DFT results

Compound, Symmetry, System, Method, Remark, Result, experiment
MnRh5In4, P4/mmm, "(110) surface, 6.7 Å slab", hybrid DFT (HSE06), -, vacuum work function 4.48 eV, -
Sc4InBiN2, P-6m2, -, r2SCAN+SOC, doubtful: it includes the strain energy of another functional's geometry, ΔE_f -1.32 eV atom⁻¹, -
Sc12In3Sn, P4/mmm, "Ga at the In position (Ga_In) (site 1 of 2), site fraction 1/6", DFT (LDA), "doubtful: the average over energy may be far from the value at the Fermi level itself, and can even change the other way", N(E) within ~0.4 eV of E_F 1.486 states/eV per atom, -
B2 ruthenium aluminide, -, "Pt at the Al position (Pt_Al), site fraction 1/16", DFT (r2SCAN), -, N(E) within ~0.4 eV of E_F 0.754 states/eV per atom, -
Cs2K2Mg4SbAs3, I4mm, -, mBJ, -, hole effective mass (harmonic mean over directions) 0.747 m_e, -
NbMo4, I4/m, "Ta at the Nb position (Ta_Nb), site fraction 1/5", DFT (r2SCAN), -, N(E) within ~0.4 eV of E_F 0.504 states/eV per atom, -
Y2Ni2Se, R-3m, -, DFT (r2SCAN), -, net magnetic moment μ 0.12 Bohr magnetons per atom, -
ZnAs2 (zinc diarsenide), I4_122, "neutral Zn on the As site (Zn_As), supercell size: 24 atoms", hybrid DFT (HSE06), -, theoretical largest gap near E_F 0.793 eV; theoretical occupied-unoccupied gap 0.000 eV, undoped ZnAs2 (P21/c): band gap = 0.9 eV (298 K)
ZrAuGa, P6_3mc, "(11-20) surface, 4.4 Å slab", DFT (r2SCAN), -, surface energy γ 1.59 J/m^2, -
Fe8Ga, I4/mmm, -, DFT (r2SCAN), -, ΔE_f -0.04 eV atom⁻¹, -
BaH4O2Br2, C2/c, "(001) surface, 15.2 Å film", DFT (LDA), -, ionization energy 6.67 eV, -
Sr2Pb4Te3Se3, C2/m, -, DFT (r2SCAN), doubtful, hole effective mass (harmonic mean over directions) 0.236 m_e, -